Computed values

Formula	Space group	Case	Functional	Q$_{Bader}$(B), q = +1 [e]
wurtzite CdS	P63mc	B on Cd's site	r2SCAN+rVV10	1.43